Computed values

underdense amorphous InGaZnO4 of density 5.24 g/cm³, O atom (bonded to 1 In, 1 Ga and 1 Zn; 3.54 Å from the defect) at an O vacancy holding one H (charge -1; as H on metal; the missing O was bonded to 2 Ga and 1 Zn; nearest metals Ga at 2.0 Å, Ga at 2.2 Å, In at 2.6 Å, Zn at 2.6 Å and Ga at 3.3 Å) by LAK on r2SCAN geometries (remark: such values missed their lab check; a learned potential made the glass; it may ionize in a larger cell; metals trap two of the electrons, and in HSE06 such forms are almost never as stable as charge +1) -> ¹⁷O quadrupolar coupling constant C_Q 5.86 MHz